{"formula": "amorphous multicomponent oxide with In, Ga and Zn cations in a mole ratio of 1:4:1", "case": "O atom (bonded to 3 Ga; 2.51 Å from the defect) at an O vacancy holding two H (charge 0; as two H on metals; the missing O was bonded to 1 In, 1 Ga and 1 Zn; nearest metals Zn at 2.1 Å, Ga at 2.2 Å, In at 2.6 Å, Ga at 2.8 Å and Zn at 3.1 Å)", "xc": "r2SCAN", "remark": "such values missed their lab check; a learned potential made the glass", "¹⁷O quadrupolar coupling constant C_Q [MHz]": 4.47, "quadrupole asymmetry parameter η": 0.73}
{"formula": "amorphous In-Ga-Zn oxide (In:Ga:Zn = 3:2:1)", "case": "O atom (bonded to 2 In and 1 Ga at 1.83 to 2.13 Å) (the higher in coupling of 2 such), defect-free, quenched sample 5", "xc": "HSE06 on r2SCAN geometries", "remark": "such values missed their lab check; a learned potential made the glass", "¹⁷O quadrupolar coupling constant C_Q [MHz]": 6.08}
{"formula": "Ga-Zn-O in the amorphous phase (Ga:Zn at. ratio 5:1)", "case": "O atom (bonded to 2 Ga and 1 Zn at 1.82 to 1.88 Å), quenched, defect-free, sample ID 7", "xc": "r2SCAN", "remark": "such values missed their lab check; a learned potential made the glass", "¹⁷O quadrupolar coupling constant C_Q [MHz]": 5.94, "quadrupole asymmetry parameter η": 0.43}
{"formula": "Ga2O3 in the amorphous phase", "case": "O atom (bonded to 3 Ga; to 4 Ga without the defect; 2.42 Å from the defect) at an O vacancy (charge +2; the missing O was bonded to 3 Ga; nearest metals Ga at 1.9 Å, Ga at 1.9 Å, Ga at 2.0 Å, Ga at 3.1 Å and Ga at 3.2 Å)", "xc": "HSE06 on r2SCAN geometries", "remark": "such values missed their lab check; a learned potential made the glass", "¹⁷O quadrupolar coupling constant C_Q [MHz]": 3.03}
{"formula": "In-Zn-O in the amorphous phase (In:Zn at. ratio 1:2)", "case": "O atom (bonded to 3 Zn; 3.33 Å from the defect) at an O vacancy holding one H (charge -1; as H on metal; the missing O was bonded to 3 In and 1 Zn; nearest metals In at 2.2 Å, In at 2.2 Å, Zn at 2.3 Å, In at 2.3 Å and In at 3.1 Å)", "xc": "HSE06 on r2SCAN geometries", "remark": "such values missed their lab check; a learned potential made the glass; it may ionize in a larger cell; metals trap two of the electrons, and in HSE06 such forms are almost never as stable as charge +1", "¹⁷O quadrupolar coupling constant C_Q [MHz]": 4.79}
{"formula": "In2O3 in the amorphous phase", "case": "O atom (bonded to 4 In at 2.09 to 2.25 Å), quenched, defect-free, sample ID 6", "xc": "HSE06 on r2SCAN geometries", "remark": "such values missed their lab check; a learned potential made the glass", "¹⁷O quadrupolar coupling constant C_Q [MHz]": -2.02}
{"formula": "Ga-Zn-O in the amorphous phase (Ga:Zn at. ratio 2:1)", "case": "O atom (bonded to 2 Ga and 1 Zn; 3.47 Å from the defect) at interstitial H (charge +1; as a hydroxyl; nearest metals Ga at 2.4 Å, Zn at 2.4 Å, Ga at 2.6 Å, Ga at 3.1 Å and Ga at 3.3 Å)", "xc": "LAK on r2SCAN geometries", "remark": "such values missed their lab check; a learned potential made the glass", "¹⁷O quadrupolar coupling constant C_Q [MHz]": 4.56}
{"formula": "amorphous In-Ga-Zn oxide (In:Ga:Zn = 2:1:1)", "case": "O atom (bonded to 3 In and 1 Ga; 3.28 Å from the defect) at an O vacancy with one H 2.6 Å away (charge -1; as H on metal; the missing O was bonded to 3 In; the metals nearest to the vacant site are In at 1.7 Å, In at 1.8 Å, In at 2.3 Å, In at 3.1 Å and Ga at 3.4 Å)", "xc": "HSE06 on r2SCAN geometries", "remark": "such values missed their lab check; a learned potential made the glass; it may ionize in a larger cell; metals trap two of the electrons, and in HSE06 such forms are almost never as stable as charge +1", "¹⁷O quadrupolar coupling constant C_Q [MHz]": -2.18}
{"formula": "In-Ga-O in the amorphous phase (In:Ga at. ratio 2:1)", "case": "O atom (bonded to 4 In at 2.07 to 2.42 Å), quenched, defect-free, sample ID 5", "xc": "HSE06 on r2SCAN geometries", "remark": "such values missed their lab check; a learned potential made the glass", "¹⁷O quadrupolar coupling constant C_Q [MHz]": -3.61}
{"formula": "In-Zn-O in the amorphous phase (In:Zn at. ratio 1:1)", "case": "O atom (bonded to 2 In and 2 Zn at 2.00 to 2.17 Å), quenched, defect-free, sample ID 7", "xc": "r2SCAN", "remark": "such values missed their lab check; a learned potential made the glass", "¹⁷O quadrupolar coupling constant C_Q [MHz]": -2.48, "quadrupole asymmetry parameter η": 0.77}
{"formula": "In-Ga-O in the amorphous phase (In:Ga at. ratio 1:5)", "case": "O atom (bonded to 3 Ga; 2.26 Å from the defect) at an O vacancy with one H 4.1 Å away (charge +1; as H on metal; the missing O was bonded to 3 Ga; the metals nearest to the vacant site are Ga at 2.2 Å, Ga at 2.6 Å, Ga at 2.9 Å, Ga at 3.1 Å and Ga at 3.1 Å)", "xc": "HSE06 on r2SCAN geometries", "remark": "such values missed their lab check; a learned potential made the glass; the sign means little, as η is near 1", "¹⁷O quadrupolar coupling constant C_Q [MHz]": 4.82}
{"formula": "amorphous multicomponent oxide with In, Ga and Zn cations in a mole ratio of 3:1:1", "case": "O atom (bonded to 3 In and 1 Ga; 3.80 Å from the defect) at interstitial H (charge +1; as a hydroxyl; nearest metals In at 2.4 Å, Zn at 2.6 Å, In at 2.6 Å, In at 2.9 Å and Ga at 3.0 Å)", "xc": "HSE06 on r2SCAN geometries", "remark": "such values missed their lab check; a learned potential made the glass", "¹⁷O quadrupolar coupling constant C_Q [MHz]": -2.74}
{"formula": "amorphous multicomponent oxide with In, Ga and Zn cations in a mole ratio of 1:2:1", "case": "O atom (bonded to 2 In and 2 Ga; to 2 In and 1 Ga without the defect; 2.80 Å from the defect) at an O vacancy holding two H (charge 0; as two H on metals; the missing O was bonded to 2 Ga and 1 Zn; nearest metals Ga at 1.7 Å, Zn at 2.6 Å, Ga at 2.6 Å, Ga at 3.1 Å and Ga at 3.1 Å)", "xc": "LAK on r2SCAN geometries", "remark": "such values missed their lab check; a learned potential made the glass; includes a lasting rearrangement of the glass", "¹⁷O quadrupolar coupling constant C_Q [MHz]": 2.41}
{"formula": "In-Ga-O in the amorphous phase (In:Ga at. ratio 1:2)", "case": "O atom (bonded to 1 In and 2 Ga at 1.80 to 2.39 Å), quenched, defect-free, sample ID 6", "xc": "r2SCAN", "remark": "such values missed their lab check; a learned potential made the glass", "¹⁷O quadrupolar coupling constant C_Q [MHz]": 4.99, "quadrupole asymmetry parameter η": 0.46}
{"formula": "Ga-Zn-O in the amorphous phase (Ga:Zn at. ratio 1:2)", "case": "O atom (bonded to 1 Ga and 3 Zn; 2.76 Å from the defect) at an O vacancy (charge 0; the missing O was bonded to 2 Ga and 2 Zn; nearest metals Ga at 1.5 Å, Zn at 1.5 Å, Ga at 1.9 Å, Zn at 2.9 Å and Ga at 3.5 Å)", "xc": "r2SCAN", "remark": "such values missed their lab check; a learned potential made the glass; the sign means little, as η is near 1", "¹⁷O quadrupolar coupling constant C_Q [MHz]": -1.37, "quadrupole asymmetry parameter η": 0.94}
{"formula": "Ga-Zn-O in the amorphous phase (Ga:Zn at. ratio 1:1)", "case": "O atom (bonded to 2 Ga and 2 Zn; 3.02 Å from the defect) at an O vacancy with one H 2.4 Å away (charge -1; as H on metal; the missing O was bonded to 1 Ga and 2 Zn; the metals nearest to the vacant site are Ga at 1.4 Å, Zn at 1.6 Å, Zn at 1.7 Å, Ga at 3.3 Å and Ga at 3.4 Å)", "xc": "r2SCAN", "remark": "such values missed their lab check; a learned potential made the glass; metals trap two of the electrons", "¹⁷O quadrupolar coupling constant C_Q [MHz]": -3.32, "quadrupole asymmetry parameter η": 0.57}
{"formula": "amorphous multicomponent oxide with In, Ga and Zn cations in a mole ratio of 2:1:3", "case": "O atom (of a hydroxyl; neighbours Zn at 1.94 Å (which has 4 O), Zn at 2.08 Å (4 O); H at 0.971 Å; 0.97 Å from the defect) at an O vacancy holding two H (charge +2; as one H on metal and a hydroxyl; the missing O was bonded to 4 In; nearest metals In at 2.2 Å, In at 2.2 Å, In at 2.5 Å, Zn at 3.0 Å and In at 3.1 Å)", "xc": "LAK on r2SCAN geometries", "remark": "such values missed their lab check; a learned potential made the glass; includes a lasting rearrangement of the glass", "¹⁷O quadrupolar coupling constant C_Q [MHz]": -6.78, "quadrupole asymmetry parameter η": 0.22}
{"formula": "amorphous In-Zn oxide (In:Zn = 2:1)", "case": "O atom (bonded to 2 In and 2 Zn; 3.75 Å from the defect) at interstitial H (charge +1; as a hydroxyl; nearest metals Zn at 2.4 Å, Zn at 2.5 Å, Zn at 2.5 Å, In at 2.8 Å and Zn at 2.9 Å)", "xc": "LAK on r2SCAN geometries", "remark": "such values missed their lab check; a learned potential made the glass", "¹⁷O quadrupolar coupling constant C_Q [MHz]": 1.44}
{"formula": "In-Ga-O in the amorphous phase (In:Ga at. ratio 3:1)", "case": "O atom (bonded to 4 In; 2.57 Å from the defect) at an O vacancy (charge +2; the missing O was bonded to 3 In and 1 Ga; nearest metals In at 1.9 Å, In at 2.2 Å, Ga at 2.4 Å, In at 2.6 Å and In at 3.3 Å)", "xc": "LAK on r2SCAN geometries", "remark": "such values missed their lab check; a learned potential made the glass", "¹⁷O quadrupolar coupling constant C_Q [MHz]": 2.75}
{"formula": "amorphous multicomponent oxide with In, Ga and Zn cations in a mole ratio of 2:1:2", "case": "O atom (bonded to 1 In and 2 Ga; 3.55 Å from the defect) at an O vacancy (charge +2; the missing O was bonded to 1 In, 1 Ga and 2 Zn; nearest metals Ga at 2.1 Å, Zn at 2.4 Å, In at 2.6 Å, Zn at 2.8 Å and In at 3.1 Å)", "xc": "r2SCAN", "remark": "such values missed their lab check; a learned potential made the glass; includes a lasting rearrangement of the glass", "¹⁷O quadrupolar coupling constant C_Q [MHz]": 3.88, "quadrupole asymmetry parameter η": 0.77}
{"formula": "amorphous multicomponent oxide with In, Ga and Zn cations in a mole ratio of 1:3:6", "case": "O atom (neighbours Zn at 1.92 Å (which has 3 O), Zn at 1.99 Å (3 O), Zn at 2.01 Å (4 O), Zn at 2.09 Å (4 O); 2.86 Å from the defect) at an O vacancy holding one H (charge -1; as H on metal; the missing O was bonded to 1 Ga and 2 Zn; nearest metals Ga at 1.8 Å, Zn at 1.9 Å, Zn at 2.5 Å, Ga at 2.9 Å and Zn at 3.4 Å)", "xc": "HSE06 on r2SCAN geometries", "remark": "such values missed their lab check; a learned potential made the glass; it may ionize in a larger cell; metals trap two of the electrons, and in HSE06 such forms are almost never as stable as charge +1", "¹⁷O quadrupolar coupling constant C_Q [MHz]": -3.47, "quadrupole asymmetry parameter η": 0.16}
{"formula": "low-density amorphous InGaZnO4 (4.75 g/cm³)", "case": "O atom (bonded to 1 In, 1 Ga and 1 Zn; 2.98 Å from the defect) at an O vacancy (charge +2; the missing O was bonded to 2 In and 1 Ga; nearest metals Ga at 2.1 Å, In at 2.3 Å, In at 3.2 Å, In at 3.2 Å and Zn at 4.0 Å)", "xc": "HSE06 on r2SCAN geometries", "remark": "such values missed their lab check; a learned potential made the glass; includes a lasting rearrangement of the glass", "¹⁷O quadrupolar coupling constant C_Q [MHz]": 5.87}
{"formula": "In-Zn-O in the amorphous phase (In:Zn at. ratio 1:5)", "case": "O atom (bonded to 1 In and 3 Zn; 3.97 Å from the defect) at an O vacancy holding one H (charge -1; as H on metal; the missing O was bonded to 2 In and 1 Zn; nearest metals In at 1.7 Å, Zn at 1.8 Å, In at 2.6 Å, Zn at 2.8 Å and In at 3.0 Å)", "xc": "HSE06 on r2SCAN geometries", "remark": "such values missed their lab check; a learned potential made the glass; it may ionize in a larger cell; metals trap two of the electrons, and in HSE06 such forms are almost never as stable as charge +1", "¹⁷O quadrupolar coupling constant C_Q [MHz]": 2.59}
{"formula": "amorphous In-Ga-Zn oxide (In:Ga:Zn = 4:1:1)", "case": "O atom (bonded to 4 In; 3.05 Å from the defect) at interstitial H (charge -1; as a hydroxyl; nearest metals Ga at 2.4 Å, In at 2.7 Å, In at 2.7 Å, In at 2.9 Å and In at 3.1 Å)", "xc": "HSE06 on r2SCAN geometries", "remark": "such values missed their lab check; a learned potential made the glass; metals trap two of the electrons, and in HSE06 such forms are almost never as stable as charge +1; includes a lasting rearrangement of the glass", "¹⁷O quadrupolar coupling constant C_Q [MHz]": 3.35}